Calculated properties

crystal  space group  case  theory  remark  result
AuAl  #11  Al-rich by 0.2 at.%, β = 92°  r2SCAN + transition-state theory with r2SCAN vibrations  this method missed its lab check on diffusion in compounds; a lower path may exist  E_a(D_f.u., ∥ b, 300 °C) for net transport of whole formula units, non-tracer 1.12 eV; log10 of the mass-transport (not tracer) diffusion coefficient of whole formula units in cm²/s at 100 °C along the b axis -20.5; log10 of the mass-transport (not tracer) diffusion coefficient of whole formula units in cm²/s at 300 °C along the b axis -15.0; log10 of the mass-transport (not tracer) diffusion coefficient of whole formula units in cm²/s at 400 °C along the b axis -13.4; D_0,b(formula unit), net transport, not tracer 7e-06 cm²/s; ΔV* of the net-transport diffusivity of whole formula units (not tracer), along b 0.66 atomic volumes
H/Si(001)-(2×1) (fully covered apart from the reacting sites)  -  band of the Ge-Si stretch of SiH3 bonded to Ge (2 modes per cell) at the reacting site after the step Si2H6(g) → SiH3* + SiH3* (at neighbouring atoms of two dimers in one row (bare Ge and bare Ge)), 2.4 nm² per periodic cell  DFT (PBEsol)  the product may have lower forms  mean internuclear distance r of the bonds taking part in the stretch 2.379 Å
Ca-doped wurtzite ZnO with Ca on 8.33% of cation sites  -  (0001) thin film under -3% biaxial strain, one quasirandom Zn44Ca4O48 supercell  DFT (PBEsol)  not checked against measurements  electromechanical coupling factor kt² 3.8 %
reaction Al(N(CH3)2)2(dmap)* → Al(N(CH3)2)2* + dmap* on Al/Ni-terminated NiAl(110)  -  dmap: 1-dimethylamino-2-propoxide  harmonic transition-state theory on optB88-vdW//rev-vdW-DF2  the same calculation in rev-vdW-DF2 missed its lab check on barriers  log₁₀ of the forward rate constant k_f (s⁻¹) at 200 °C 1.2; log₁₀ of the forward rate constant k_f (s⁻¹) at 300 °C 3.5; log₁₀ of the forward rate constant k_f (s⁻¹) at 400 °C 5.0; log10 of the backward rate constant in site⁻¹ s⁻¹ at 300 °C and unit coverages 7.0; reactive sticking coefficient at 300 °C (log10) 0.0
amorphous Al2O3 with 7.2 OH per nm²  -  tricarbonyl(cycloheptatriene)molybdenum adsorbed on a full inhibitor layer of (dimethylamino)trimethylsilane (bound by SiMe3(NMe2) + H* → SiC3H9* + C2H7N; 2.7 per nm²), less one molecule per cell,, 1.11 nm² cell, gas at 10 Pa  transition-state theory on ωB97M-V//r2SCAN+rVV10  not checked against measurements; one patch of a glass that a learned potential made; the slab has a lower form; with estimated vibrations  log10(equilibrium coverage) of the molecularly adsorbed species at 250 °C, as a fraction of sites and with reactions neglected -5.6
AlAs  -  Si dopant on an Al site, 1E20 defects/cc, defect charge +1, free-carrier scattering off  PBEsol (partly with r2SCAN force constants) + T-matrix and Boltzmann transport  the same calculation in r2SCAN missed its lab check on dopants that give free carriers; the defect's scattering is probably a little low  lattice thermal conductivity at 300 K with defect scattering from force-constant changes only 57.1 W/m-K
bare NiSi(010), in the setting Pnma, whose b is the shortest axis  -  HfCl4 adsorbed on a full inhibitor layer of (dimethylamino)trimethylsilane (bound by SiMe3(NMe2) → SiC5H14N* + ½ H2; 0.9 per nm²), 1.13 nm² cell  transition-state theory on rev-vdW-DF2//r2SCAN+rVV10  not checked against measurements; the slab has a lower form; with estimated vibrations  E_a(molecular desorption, 250 °C) in the Arrhenius rate law 1.33 eV; log10(k_des/s⁻¹) for molecular desorption at 150 °C 2.2; log10(k_des/s⁻¹) for molecular desorption at 250 °C 5.2; log10(k_des/s⁻¹) for molecular desorption at 350 °C 7.2
gas-phase dissociative ionization e⁻ + AlMe3(OMe2) → AlMe3⁺ + Me2O + 2 e⁻  -  -  PBE0-D3(BJ)//ωB97X-D3(BJ)  not checked against measurements  reaction threshold energy from thermochemistry at 0 K 9.53 eV
surface-hydroxylated m-HfO2(-111) (2.3 OH_t and 2.3 OH_br per nm²)  -  Hf atom (in Br3Hf; bonded to 3 Br, and to 3 O of the surface) of the adsorbed product of the step O-H* + HfBr4 → O-HfBr3* + HBr, θ = 0.76 nm⁻²  PBEsol ΔSCF on r2SCAN+rVV10 geometries  its lab check passed, but had no case like this; its calibration, in a metal, may not carry over; the product may have lower forms; less sure for a transition metal in a compound  hafnium 4f7/2 ionisation energy referred to the adsorbate-free surface's vacuum level after calibration against a single measured line 21.43 eV
GaN  -  Hg dopant on a Ga site, total magnetic moment 2 μB for q = +1 and 1 μB for q = 0  DD-r2SCAN  such values missed their lab check  Franck–Condon shift d_FC in charge state +1, from the geometry of charge state 0 0.38 eV; Huang-Rhys parameter for charge state +1, from the relaxed geometry of charge state 0 15; effective harmonic phonon energy of the q = +1 potential energy curve in the +1/0 configuration coordinate diagram 17 meV; Franck–Condon shift d_FC in charge state 0, from the geometry of charge state +1 0.49 eV; Huang-Rhys parameter for charge state 0, from the relaxed geometry of charge state +1 18; effective harmonic phonon energy of the q = 0 potential energy curve in the +1/0 configuration coordinate diagram 21 meV
aqueous Si–N bond hydrolysis in the silicon nitride model cluster Si(NHSiH3)2(NH2)-NH2 with assistance from H2PO4⁻  -  plus 3 explicit H2O, etchant conc. 1 M, proceeding associatively  r2SCAN-D4/SMD//B3LYP-D4  this method missed its lab check  G_rel of the 3rd intermediate (adduct, T = 25 °C, zero at isolated reactants) -5.8 kJ mol⁻¹; G_rel of the 4th intermediate (adduct, 25 °C, separated reactants as reference) -23.3 kJ mol⁻¹; ΔG(TS5, Si-O breaking) at 25 °C relative to separated reactants 21.4 kJ mol⁻¹; Gibbs free energy of the fifth intermediate (adduct) relative to the separated reactants at 25 °C -24.3 kJ mol⁻¹; G(TS6, Si-N breaking) − G(separated reactants) at 25 °C -5.8 kJ mol⁻¹; G_rel of the product complex (25 °C, reference: infinitely separated reactants) -66.2 kJ mol⁻¹
the gas-phase dissociative ionization e⁻ + PHF → PH⁺ + F + 2 e⁻  -  -  CCSD(T)//ωB97X-D3(BJ)  not checked against measurements  reaction threshold energy from thermochemistry at 0 K 14.76 eV
amorphous InGaZnO4 generated with a cooling rate of 3 K/ps  -  In atom (with a share of the trapped electrons; neighbours O at 2.13, 2.16, 2.20 and 2.32 Å; nearest metal Ga at 3.11 Å; 1.41 Å from the defect) at an O vacancy (charge 0; the missing O was bonded to 3 In and 1 Zn; nearest metals In at 1.4 Å, In at 2.0 Å, In at 2.7 Å, Zn at 2.7 Å and Ga at 3.1 Å)  r2SCAN meta-GGA  such values missed their lab check, which had only other elements; a learned potential made the glass; it may ionize in a larger cell  C_Q (e²qQ/h) of ¹¹⁵In 174 MHz; asymmetry η_Q of the quadrupole coupling tensor 0.54
bare Ru(0001) versus methylated amorphous SiO2 (a model of SiOCH), with 2.8 Si-CH3 and 1.4 OH per nm²  -  initial uptake of bis(ethylcyclopentadienyl)ruthenium after the inhibitor benzaldehyde (100 Pa; a layer with a one-molecule gap in each cell wherever it stays), precursor pressure at the surface 10 Pa  transition-state theory on optB88-vdW//r2SCAN+rVV10 (no better than guessing on published processes)  r2SCAN+rVV10 missed its lab check on sticking probabilities; first steps on ideal surfaces, not a film's selectivity; one patch of a glass that a learned potential made; the limits are for a further step that takes 1 s or no time; the slab may have a lower form; this approach missed its lab check on selectivity; uptake on Ru(0001) may be too high; uptake on SiOCH is rough  lower bound on the uptake rate on Ru(0001) relative to that on SiOCH at 150 °C, as log10 14.4; upper bound for the uptake rate on Ru(0001) relative to that on SiOCH, as log10, at 150 °C 18.1
Mo2CoB2  #71  relaxed using the r2SCAN functional, a the shortest axis and c the longest  LAK + Boltzmann transport with a constant relaxation time  the same calculation in r2SCAN missed its lab check on Hall coefficients for a constant mean free path  ordinary R_H at 295 K (H ∥ a, low-field limit, negative if electron-like) 0.523 ×10⁻¹⁰ m³/C; ordinary R_H (B ∥ b, B → 0, 295 K) -1.00 ×10⁻¹⁰ m³/C; weak-field ordinary Hall constant at 295 K for a c-axis field (positive if hole-like) 1.75 ×10⁻¹⁰ m³/C; orientationally averaged weak-field ordinary Hall coefficient at 295 K 0.423 ×10⁻¹⁰ m³/C
gas-phase reaction GaMe2(NHMe) → GaMe2 + NHMe  -  -  r2SCAN-D4//PBE0-D3(BJ)  not checked against measurements  DH_298 (bond dissociation enthalpy) 336.9 kJ mol⁻¹
gas-phase reaction GaH3(NMe3) → GaH3 + NMe3  -  -  a collision-limit estimate on ωB97M-V//PBE0-D3(BJ)  not checked against measurements  log10 of an upper bound on the high-pressure rate constant in s⁻¹ at 200 °C 6.1; log10 of an upper bound on the high-pressure rate constant in s⁻¹ at 300 °C 8.0; log10 of an upper bound on the high-pressure rate constant in s⁻¹ at 400 °C 9.3
an isolated pair of neutral Cd and Ir atoms  -  lowest electronic state found, head-on collision, by centre-of-mass energy  scalar-relativistic r2SCAN  not checked against measurements  closest-approach distance at 300 eV 0.986 Å; closest-approach distance at 1000 eV 0.744 Å; closest-approach distance at 3000 eV 0.548 Å
ZnF2⁺ + ZnF2 + 2e⁻ product channel of electron collisions with (ZnF2)2 in the gas phase  -  -  ωB97M-V//ωB97X-D3(BJ)  not checked against measurements  reaction threshold energy from thermochemistry at 0 K 14.96 eV
GaAs  -  O dopant on an As site, BTE-RTA, T = 300 K, off-centre O with q = -1, n_def = 1 × 10^20 cm^-3, phonon–electron scattering omitted  HSE06 (partly with r2SCAN force constants) + T-matrix and Boltzmann transport  the same calculation in r2SCAN missed its lab check on dopants that give free carriers; the defect's scattering is probably a little low; from a small supercell, whose images affect the defect strongly  frequency at which the cumulative κ_L reaches 50% of its total 2.0 THz; mean free path below which phonons carry 50% of the heat 42 nm
HfB2  P6/mmm  neutral Hf vacancy  PBEsol on r2SCAN geometries  not checked against measurements; may not be converged with the cell's size  E_form vs. elemental bulk Hf 5.10 eV
LuZn3  Pnma  r2SCAN structure, axes b < a < c  DFT (PBEsol)  -  v_F (Fermi-surface average) 5.28 ×10⁵ m/s
an isolated pair of neutral Ni and Pd atoms  -  lowest electronic state found, head-on collision, by centre-of-mass energy  scalar-relativistic Hartree-Fock  not checked against measurements  closest-approach distance at 1 eV 1.999 Å; closest-approach distance at 3 eV 1.828 Å; closest-approach distance at 10 eV 1.589 Å; closest-approach distance at 30 eV 1.340 Å; closest-approach distance at 100 eV 1.058 Å; closest-approach distance at 300 eV 0.822 Å
cyclo[CCH(O)CHCHCHCH]* + O* → cyclo[CCH(O)CCHCHCH]* + OH* on Mo(111)  -  -  optB88-vdW//rev-vdW-DF2  not checked against measurements  energy of reaction with all species adsorbed separately 0.46 eV